Computed values

With rev-vdW-DF2//r2SCAN+rVV10, we obtain for the reaction Al(OCH3)2* + F* + Si(CH3)3(OCH3)(g) → Al(OCH3)3* + SiF(CH3)3(g) at a top Al atom (originally bonded to 3 O and 3 F) on surface-fluorinated α-Al₂O₃(0001), 15.3 F nm⁻² (surface area of 1.37 nm² per cell) (remark: not checked against measurements; a state may be metastable) a reaction energy of the ligand's uptake of -0.03 eV. With HSE, we obtain for N on O's site in amorphous In-Zn oxide (In:Zn = 1:5) (at an O site originally bonded to Zn at 1.94 Å, Zn at 1.94 Å, Zn at 2.03 Å, Zn at 2.14 Å, Fermi level at the conduction band minimum, against ½N2 and ½O2) (remark: a learned potential made the glass; not checked against measurements, and a related check on crystals missed; one site in one model) a formation energy (charge +1) of 5.71 eV and a formation energy (charge -1) of 4.45 eV. With HSE06-D3(BJ)//r2SCAN+rVV10, we obtain for the reaction O-H* + MoO2Cl2 → O-MoO2Cl* + HCl at a full inhibitor layer of ethanol (bound by EtOH + OH* → C2H5O* + H2O; 3.4 per nm²), less one molecule per cell, on amorphous SiO₂ surface with an OH density of 4.1 nm⁻² (A = 1.45 nm² per cell) (remark: not checked against measurements; one patch of a glass that a learned potential made; the slab has a lower form) a transition-state energy (relative to the separated reactants) of 0.00 eV, an activation barrier (from the adsorbed state) of 0.73 eV, a reaction energy (from the separated reactants to the adsorbed products) of -0.59 eV and a reaction energy (from the separated reactants to the separated products) of -0.15 eV. Calculations on the reaction Ru(cymene)(chd)* → Ru(cyclo[CH2CHCHCHCHCH])(cymene)* + H* on Ru(0001) precovered with 3.8 NH per nm² (1.59 nm² cell, chd: 1,3-cyclohexadiene, cymene: p-cymene) with r2SCAN+rVV10//rev-vdW-DF2 (remark: the same calculation in rev-vdW-DF2 missed its lab check on clean surfaces' barriers) yield an activation barrier from the adsorbed reactant of 0.77 eV. Calculations on an In atom (bonded to 5 O at 2.13 to 2.19 Å) in a-InGaZnO (In:Ga:Zn = 3:1:2) (undefected host, quenched structure no. 6) with r²SCAN (remark: such values missed their lab check, which had only other elements; a learned potential made the glass) yield a quadrupole coupling C_Q of ¹¹⁵In of 212 MHz and a field-gradient asymmetry η of 0.50. With r²SCAN, we obtain for β-Ga₂O₃:Sn (C2/m) with [Sn] = 3.2×10²¹ cm⁻³ (8.33% of the Ga sites) (neutral dopant in a periodic supercell, site coordinated by 6 O, undoped r2SCAN lattice parameters, C_s site symmetry, without SOC) (remark: the same calculation in HSE06 missed its lab check; the Fermi level is uncertain) a Fermi level above the valence band edge of 4.662 eV and a rise of the absorption edge of 1.712 eV. With PBE0-D3(BJ), we obtain for gaseous In(NMe2)(OH)2 a In-N distance (centre to ligand) of 1.988 Å, a In-O distance (centre to ligand) of 1.986 Å, an intrinsic atomic orbital charge on the central In of 1.29 e and a Bader charge on the central In of 1.76 e. Calculations on an O atom (bonded to 2 In and 1 Zn; 3.43 Å from the defect) at interstitial H (charge -1; as H on metal; nearest metals Zn at 1.7 Å, Zn at 1.7 Å, Zn at 2.4 Å, Zn at 2.5 Å and Zn at 3.0 Å) in amorphous InGaZnO₄ generated with a cooling rate of 270 K/ps with r²SCAN (remark: not checked against measurements; a learned potential made the glass; usually not the lowest form at this charge; without the cell's charged background, about 0.2 eV higher per unit of positive charge; with the core hole its sign may differ) yield an initial-state O 1s binding-energy shift (relative to its element's mean in the defect-free film) of -0.46 eV and an initial-state O 1s binding-energy shift (relative to the same atom without the defect) of 0.04 eV. Calculations on SiH4 adsorbed on bare Si(111), with adatoms and rest atoms (2×2) (coverage 0.65 per nm², intact) with r2SCAN+rVV10 yield a shortest nonbonded distance from adsorbate H to surface Si of 2.92 Å and a largest change in Si-H bond length on adsorption of 0.007 Å. Calculations on Ag_4 on bare Ge(100)-p(2×2) with tilted (buckled) dimers (most stable configuration found, no reaction with the surface) with rev-vdW-DF2 (remark: the same calculation in r2SCAN+rVV10 missed its lab check) yield an energy per atom relative to the bulk metal of 0.42 eV, a binding energy per atom against free atoms (positive if bound) of 2.35 eV and an energy to split into adsorbed clusters of 2 and 2 atoms of 0.50 eV. With detailed balance with unit sticking on r2SCAN+rVV10//rev-vdW-DF2, we obtain for cyclic CH₂CH₂CH₂CH₂CHCH adsorbed on the Ir(111) surface (remark: the same calculation in rev-vdW-DF2 missed its lab check on binding energies) a log10 of the desorption rate constant in s⁻¹ (200 °C) of -0.6, a log10 of the desorption rate constant in s⁻¹ (300 °C) of 2.7 and a log10 of the desorption rate constant in s⁻¹ (400 °C) of 4.9. Calculations on the gas-phase dissociative ionization e⁻ + YCl3(NHMe2) → YCl3 + HNMe2⁺ + 2 e⁻ with PBE0-D3(BJ)//ωB97X-D3(BJ) (remark: not checked against measurements) yield a thermochemical threshold energy at 0 K of 9.72 eV. Calculations on Ti on Hf's site in monoclinic HfO2 (P21/c) (charge -1, spin 1/2, about C1 symmetry, nucleus: O with 2 Hf at 2.00 to 2.09 Å and 1 Ti at 2.05 Å, 2.05 Å from the atom with the most spin) with r2SCAN on HSE06 geometries yield a quadrupole coupling eQVzz/h of ¹⁷O of 0.82 MHz and a net spin on the atom (in its Voronoi cell) of 0.017 electrons. Calculations on the reaction TaCl5(g) + 9/2 SiH4(g) → TaSi2(s) + 5/2 SiCl2(g) + 9 H2(g) with RPBE//rev-vdW-DF2 (remark: this method missed its lab check, putting depositions too far uphill) yield an electronic reaction energy of 2.18 eV, a reaction free energy with each gas at 1 bar (200 °C) of -1.59 eV, a reaction free energy with each gas at 1 bar (300 °C) of -2.29 eV and a reaction free energy with each gas at 1 bar (400 °C) of -3.02 eV. Calculations on the coincidence interface of Ru(0001) with bcc Ta(110) (domain matching at 6:5 surface unit cells, 19.5° twist, Ta carrying strains of 0.2% and -1.8%) with r²SCAN (remark: an idealized interface) yield a shortest Ru-Ta distance across the interface of 2.49 Å. With r2SCAN + defect scattering theory, we obtain for Fᵢ in CoSi (P2₁3) (remark: not checked against measurements; only the initial slope, as a whole at.% may add far less; may not be converged with the cell's size; it's magnetic in only some functionals) a residual resistivity in the dilute limit of 1470 μΩ cm per at.%.